Calculated properties

Calculations on rhombohedral YAuS$_{2}$ in R$\bar{3}$m with r²SCAN+rVV10 yield an electron DOS effective mass of 2.0 m_e, an effective DOS N$_{c}$ (T = 300 K) of 7.3e+19 cm^-3, an energy offset of the second conduction band from the first of 1.78 eV, an effective mass of a hole (m*$_{h}$) of 0.58 m_e, a hole DOS mass m$_{dh}$ of 0.95 m_e and an effective DOS N$_{v}$ (T = 300 K) of 2.3e+19 cm^-3.

Calculations on trigonal PrGeBO$_{5}$ in P3$_{1}$ with r²SCAN yield an electron DOS effective mass of 0.53 m_e, an effective DOS N$_{c}$ (T = 300 K) of 9.6e+18 cm^-3, an energy offset of the second conduction band from the first of 1.03 eV, an effective mass of a hole (m*$_{h}$) of 3.2 m_e, a hole DOS mass m$_{dh}$ of 5.1 m_e and an effective DOS N$_{v}$ (T = 300 K) of 2.9e+20 cm^-3.

Calculations on rhombohedral Ce$_{4}$HfO$_{10}$ in R$\bar{3}$m with r²SCAN yield an electron DOS effective mass of 19 m_e, an effective DOS N$_{c}$ (T = 300 K) of 2.1e+21 cm^-3, an energy offset of the second conduction band from the first of 0.01 eV, an effective mass of a hole (m*$_{h}$) of 2.4 m_e, a hole DOS mass m$_{dh}$ of 4.3 m_e and an effective DOS N$_{v}$ (T = 300 K) of 2.3e+20 cm^-3.

Calculations on triclinic V$_{4}$OF$_{11}$ in P$\bar{1}$ with r²SCAN+U yield an electron DOS effective mass of 11 m_e, an effective DOS N$_{c}$ (T = 300 K) of 9.2e+20 cm^-3, a spacing of the two lowest conduction bands in the spin channel of the CBM of 0.12 eV, an energy separation to the opposite-spin conduction band minimum of 1.03 eV, an effective mass of a hole (m*$_{h}$) of 9.7 m_e and a hole DOS mass m$_{dh}$ of 4.1 m_e.

With r²SCAN+rVV10, we obtain for monoclinic LiTl$_{2}$PaS$_{4}$ in P2/m an electron DOS effective mass of 3.2 m_e, an effective DOS N$_{c}$ (T = 300 K) of 1.4e+20 cm^-3, an energy offset of the second conduction band from the first of 0.08 eV, an effective mass of a hole (m*$_{h}$) of 0.78 m_e, a hole DOS mass m$_{dh}$ of 1.1 m_e and an effective DOS N$_{v}$ (T = 300 K) of 2.9e+19 cm^-3.

Calculations on triclinic Rb$_{2}$SrPu$_{3}$O$_{12}$ in P$\bar{1}$ with r²SCAN yield an electron DOS effective mass of 5.9 m_e, an effective DOS N$_{c}$ (T = 300 K) of 3.6e+20 cm^-3, a spacing of the two lowest conduction bands in the spin channel of the CBM of 0.02 eV, an energy separation to the opposite-spin conduction band minimum of 0.05 eV, an effective mass of a hole (m*$_{h}$) of 16 m_e and a hole DOS mass m$_{dh}$ of 9.3 m_e.

With r²SCAN+rVV10, we obtain for C16H13NO2S in Cc an electron DOS effective mass of 6.8 m_e, an effective DOS N$_{c}$ (T = 300 K) of 4.4e+20 cm^-3, an energy offset of the second conduction band from the first of 0.00 eV, an effective mass of a hole (m*$_{h}$) of 3.0 m_e, a hole DOS mass m$_{dh}$ of 5.8 m_e and an effective DOS N$_{v}$ (T = 300 K) of 3.5e+20 cm^-3.

With r²SCAN, we obtain for K2ZnSi2O6 in C2221 an electron DOS effective mass of 0.46 m_e, an effective DOS N$_{c}$ (T = 300 K) of 7.9e+18 cm^-3, an energy offset of the second conduction band from the first of 1.38 eV, an effective mass of a hole (m*$_{h}$) of 6.3 m_e, a hole DOS mass m$_{dh}$ of 6.5 m_e and an effective DOS N$_{v}$ (T = 300 K) of 4.2e+20 cm^-3.

Calculations on triclinic C$_{16}$H$_{18}$CdN$_{12}$O$_{2}$S$_{2}$ in P$\bar{1}$ with r²SCAN+rVV10 yield an electron DOS effective mass of 12 m_e, an effective DOS N$_{c}$ (T = 300 K) of 1.1e+21 cm^-3, an energy offset of the second conduction band from the first of 0.02 eV, an effective mass of a hole (m*$_{h}$) of 28 m_e, a hole DOS mass m$_{dh}$ of 13 m_e and an effective DOS N$_{v}$ (T = 300 K) of 1.2e+21 cm^-3.

Calculations on triclinic C$_{3}$S$_{8}$ in P$\bar{1}$ with r²SCAN+rVV10 yield an electron DOS effective mass of 2.7 m_e, an effective DOS N$_{c}$ (T = 300 K) of 1.1e+20 cm^-3, an energy offset of the second conduction band from the first of 0.18 eV, an effective mass of a hole (m*$_{h}$) of 1.5 m_e, a hole DOS mass m$_{dh}$ of 2.2 m_e and an effective DOS N$_{v}$ (T = 300 K) of 8.2e+19 cm^-3.

With r²SCAN, we obtain for trigonal lithium hexathiohypodiphosphate in P$\bar{3}$m1 an electron DOS effective mass of 1.5 m_e, an effective DOS N$_{c}$ (T = 300 K) of 4.7e+19 cm^-3, an energy offset of the second conduction band from the first of 0.01 eV, an effective mass of a hole (m*$_{h}$) of 0.81 m_e, a hole DOS mass m$_{dh}$ of 1.3 m_e and an effective DOS N$_{v}$ (T = 300 K) of 3.6e+19 cm^-3.

With r²SCAN, we obtain for orthorhombic Pb$_{2}$TiO$_{4}$ in Pnma an electron DOS effective mass of 1.5 m_e, an effective DOS N$_{c}$ (T = 300 K) of 4.4e+19 cm^-3, an energy offset of the second conduction band from the first of 0.00 eV, an effective mass of a hole (m*$_{h}$) of 1.7 m_e, a hole DOS mass m$_{dh}$ of 2.8 m_e and an effective DOS N$_{v}$ (T = 300 K) of 1.2e+20 cm^-3.

With r²SCAN+rVV10, we obtain for monoclinic C$_{8}$H$_{6}$Br$_{2}$Cl$_{2}$CuN$_{4}$ in P2$_{1}$/c an electron DOS effective mass of 7.1 m_e, an effective DOS N$_{c}$ (T = 300 K) of 4.8e+20 cm^-3, a spacing of the two lowest conduction bands in the spin channel of the CBM of 0.00 eV, an effective mass of a hole (m*$_{h}$) of 2.6 m_e, a hole DOS mass m$_{dh}$ of 4.5 m_e and an effective DOS N$_{v}$ (T = 300 K) of 2.4e+20 cm^-3.

Calculations on triclinic FrKH$_{4}$ in P1 with r²SCAN yield an electron DOS effective mass of 2.0 m_e, an effective DOS N$_{c}$ (T = 300 K) of 6.9e+19 cm^-3, an energy offset of the second conduction band from the first of 0.44 eV, an effective mass of a hole (m*$_{h}$) of 2.1 m_e, a hole DOS mass m$_{dh}$ of 3.0 m_e and an effective DOS N$_{v}$ (T = 300 K) of 1.3e+20 cm^-3.

With r²SCAN+rVV10, we obtain for rhombohedral CdInSbTe in R3m an electron DOS effective mass of 0.044 m_e, an effective DOS N$_{c}$ (T = 300 K) of 2.3e+17 cm^-3, an energy offset of the second conduction band from the first of 0.86 eV, an effective mass of a hole (m*$_{h}$) of 0.37 m_e, a hole DOS mass m$_{dh}$ of 0.87 m_e and an effective DOS N$_{v}$ (T = 300 K) of 2e+19 cm^-3.

Calculations on monoclinic Pb$_{2}$Zr$_{3}$S$_{8}$ in C2/m with r²SCAN+rVV10 yield an electron DOS effective mass of 0.83 m_e, an effective DOS N$_{c}$ (T = 300 K) of 1.9e+19 cm^-3, an energy offset of the second conduction band from the first of 0.37 eV, an effective mass of a hole (m*$_{h}$) of 0.66 m_e, a hole DOS mass m$_{dh}$ of 1.0 m_e and an effective DOS N$_{v}$ (T = 300 K) of 2.7e+19 cm^-3.

Calculations on monoclinic Na$_{2}$ZnMn$_{2}$O$_{6}$ in C2/m with r²SCAN+U yield an electron DOS effective mass of 2.5 m_e, an effective DOS N$_{c}$ (T = 300 K) of 9.7e+19 cm^-3, a spacing of the two lowest conduction bands in the spin channel of the CBM of 0.22 eV, an energy separation to the opposite-spin conduction band minimum of 0.93 eV, an effective mass of a hole (m*$_{h}$) of 4.9 m_e and a hole DOS mass m$_{dh}$ of 5.4 m_e.

Calculations on cubic SrCaAgSb in F$\bar{4}$3m with r²SCAN+rVV10 yield an electron DOS effective mass of 1.5 m_e, an effective DOS N$_{c}$ (T = 300 K) of 4.4e+19 cm^-3, an energy offset of the second conduction band from the first of 0.53 eV, an effective mass of a hole (m*$_{h}$) of 0.093 m_e, a hole DOS mass m$_{dh}$ of 0.44 m_e and an effective DOS N$_{v}$ (T = 300 K) of 7.2e+18 cm^-3.

With r²SCAN, we obtain for tetragonal KCo$_{2}$Se$_{2}$ in I4/mmm an electron DOS effective mass of 13 m_e, an effective DOS N$_{c}$ (T = 300 K) of 1.1e+21 cm^-3, a spacing of the two lowest conduction bands in the spin channel of the CBM of 0.00 eV, an effective mass of a hole (m*$_{h}$) of 1.6 m_e, a hole DOS mass m$_{dh}$ of 2.5 m_e and an effective DOS N$_{v}$ (T = 300 K) of 9.9e+19 cm^-3.

Calculations on triclinic NaFeCl$_{14}$ in P1 with r²SCAN+rVV10 yield an electron DOS effective mass of 9.5 m_e, an effective DOS N$_{c}$ (T = 300 K) of 7.3e+20 cm^-3, a spacing of the two lowest conduction bands in the spin channel of the CBM of 0.18 eV, an effective mass of a hole (m*$_{h}$) of 7.4 m_e, a hole DOS mass m$_{dh}$ of 5.6 m_e and an effective DOS N$_{v}$ (T = 300 K) of 3.4e+20 cm^-3.

Calculations on triclinic C$_{15}$H$_{16}$INO in P$\bar{1}$ with r²SCAN+rVV10 yield an electron DOS effective mass of 4.0 m_e, an effective DOS N$_{c}$ (T = 300 K) of 2e+20 cm^-3, an energy offset of the second conduction band from the first of 0.00 eV, an effective mass of a hole (m*$_{h}$) of 9.7 m_e, a hole DOS mass m$_{dh}$ of 8.6 m_e and an effective DOS N$_{v}$ (T = 300 K) of 6.4e+20 cm^-3.

With r²SCAN+U, we obtain for AlCrF6 in Fm-3m an electron DOS effective mass of 2.7 m_e, an effective DOS N$_{c}$ (T = 300 K) of 1.1e+20 cm^-3, a spacing of the two lowest conduction bands in the spin channel of the CBM of 0.23 eV, an effective mass of a hole (m*$_{h}$) of 4.2 m_e, a hole DOS mass m$_{dh}$ of 6.2 m_e and an effective DOS N$_{v}$ (T = 300 K) of 3.9e+20 cm^-3.

With r²SCAN+rVV10, we obtain for monoclinic Cs$_{3}$YAc$_{2}$S$_{6}$ in C2/m an electron DOS effective mass of 1.1 m_e, an effective DOS N$_{c}$ (T = 300 K) of 3.1e+19 cm^-3, an energy offset of the second conduction band from the first of 0.44 eV, an effective mass of a hole (m*$_{h}$) of 2.3 m_e, a hole DOS mass m$_{dh}$ of 4.9 m_e and an effective DOS N$_{v}$ (T = 300 K) of 2.7e+20 cm^-3.

Calculations on K3Ce2TiSe6 in C2/m with r²SCAN+rVV10 yield an electron DOS effective mass of 2.1 m_e, an effective DOS N$_{c}$ (T = 300 K) of 7.6e+19 cm^-3, a spacing of the two lowest conduction bands in the spin channel of the CBM of 0.04 eV, an energy separation to the opposite-spin conduction band minimum of 0.42 eV, a hole DOS mass m$_{dh}$ of 15 m_e and an effective DOS N$_{v}$ (T = 300 K) of 1.4e+21 cm^-3.